First-principles data

Q: What does r2SCAN+rVV10 give for SrCo2Ga5(100) surface (space group Immm) (d_slab = 4.0 Å)?
A: The work function Φ is 3.36 eV.

Q: What does DFT-HSE06 give for Sc2MnRh3(100) surface (space group Cmmm) (d_slab = 4.4 Å)?
A: The magnetic moment per atom is 0.81 μB per atom.

Task: estimate the optB86b-vdW result for CaNi5Al7 (space group Imm2).
Answer: N(E) within ~0.4 eV of E_F 0.481 states/eV per atom

Task: estimate the PET-OMat-S (machine-learned potential) result for a neutral P-site vacancy (VP) (next to 2 Ga and 2 In) in In3GaP4 (space group I2_12_12_1) (32-atom supercell, referenced to the pure elements).
Answer: formation energy E_f 2.21 eV